We ran r2SCAN+rVV10//PBE0-D3(BJ) on the gas-phase reaction AlHF2 → AlF2 + H (remark: not checked against measurements) and found that its heat of reaction, ΔH, at 298 K is 341.0 kJ mol⁻¹.

We ran r2SCAN-D4//ωB97X-D3(BJ) on the gas-phase ligand exchange IrCp(CO)2 + AlH3 → IrH(CO)2 + AlH2Cp (remark: not checked against measurements) and found that its reaction enthalpy ΔH<sub>r</sub> (298 K) is 102.3 kJ mol⁻¹.

We ran ωB97M-V//PBE0-D3(BJ) on the gas-phase reaction Al(Me-amd)(C2H5)2 → Al(Me-amd)(C2H5) + C2H5 (Me-amd: N,N'-dimethylacetamidinate) (remark: not checked against measurements) and found that its heat of reaction, ΔH, at 298 K is 346.0 kJ mol⁻¹.

We ran r2SCAN-D4//ωB97X-D3(BJ) on the gas-phase protolysis NbI5 + HCl → NbClI4 + HI (remark: the same calculation in ωB97M-V missed its lab check on transition metals' reaction enthalpies) and found that its reaction enthalpy ΔH<sub>r</sub> (298 K) is -13.4 kJ mol⁻¹.